crystal & space group & case & method & remark & result \\
\hline
Ti$_3$PdAl$_2$ & Cmmm & - & EAM (force field) & doubtful: it relaxed to a cell whose proportions differ from the given one's by over 8% & wavenumber of the lowest-lying optical phonon at the Brillouin zone centre (negative if imaginary) 118.6 cm^-1 \\
Pd$_3$Au$_7$ & C2/m & $\mathrm{V_{Pd}}^{×}$ (next to 12 Au), 30-atom simulation cell & r2SCAN meta-GGA & - & average displacement of first-nearest-neighbor atoms away from the defect site -0.032 Å; maximum host-atom displacement 0.045 Å \\
SrMnSn & P4/nmm & $\mathrm{Sn_{i}}^{×}$, 24-atom supercell, elemental reference states & SevenNet-l3i5 (machine-learned potential) & - & formation energy E$_f$ 0.92 eV \\
Cu$_2$CdSiS$_3$Se & Cm & $\mathrm{Cl_{S}}$ (site 1 of 2), site fraction 1/12 & DFT-LDA & doubtful: it includes the strain energy of another functional's geometry & substitution energy E$_{sub}$ 1.50 eV \\
Zr4V8W4C5N3 & Fmm2 & - & r2SCAN meta-GGA & - & DOS within ~0.4 eV of E$_F$ 0.438 states/eV per atom; mixing energy relative to ZrV$_2$WN$_2$ and ZrV$_2$WC$_2$ in the Pmma structure 18.80 meV atom⁻¹ \\
γ-MoC & P$\bar{6}$m2 & $\mathrm{P_{C}}$, site fraction 1/18 & r2SCAN+SOC & - & DOS within ~0.4 eV of E$_F$ 0.212 states/eV per atom \\
Al$_5$P$_2$AsSb$_2$ (100) & Imm2 & 4.1 Å slab & DFT (PBEsol) & - & E$_{surf}$ 0.62 J/m^2 \\
ScZn$_2$ & P6$_3$/mmc & $\mathrm{In_{Zn}}$ (6-fold site), site fraction 1/24 & SG4 & - & DOS within ~0.4 eV of E$_F$ 0.839 states/eV per atom \\
Rh$_6$CuAg$_7$ & Amm2 & - & DFT (PBEsol) & - & formation energy per atom 0.17 eV/atom \\
TiAl$_3$ & I4/mmm & $\mathrm{Hg_{Al}}$ (site 1 of 5), Hg doping level: 8.33% & optB86b-vdW & - & DOS within ~0.4 eV of E$_F$ 0.447 states/eV per atom \\
Hf$_4$GeC$_2$Bi & P$\bar{6}$m2 & - & PET-OMAD-S (machine-learned potential) & - & elastic stiffness c44 82.13 GPa; VRH Poisson's ratio 0.277; isotropic aggregate V$_P$ 4.319 km/s; polycrystalline shear wave velocity 2.400 km/s; Θ$_D$ (elastic) 311.8 K \\
BaZnGa & Pnma & $\mathrm{Ga_{Zn}}^{×}$, 24-atom supercell, elemental reference states & SevenNet-l3i5 (machine-learned potential) & - & formation energy E$_f$ -0.34 eV \\
FePt$_3$Cu$_2$ & Cmmm & - & DFT (PBEsol) & - & wavenumber of the lowest-lying optical phonon at the Brillouin zone centre (negative if imaginary) 80.82 cm^-1 \\
SrRhPdP2 & I-4m2 & In substituting for Pd, 1 in 5 & HSE06 hybrid DFT & doubtful: it includes the strain energy of another functional's geometry & substitution energy E$_{sub}$ 1.94 eV \\
Ru2O5 & C2/m & - & r2SCAN meta-GGA & - & length of lattice vector a 9.424 Å; b lattice parameter 3.852 Å; lattice constant c 5.990 Å; ρ$_{calc}$ 5.322 g/cm3; mean nearest-neighbour distance 1.880 Å; β (conventional cell) 125.9 degrees \\
ZrPdSb & Pnma & (001) surface, 4.0 Å film & HSE06 hybrid DFT & - & work function φ 3.87 eV \\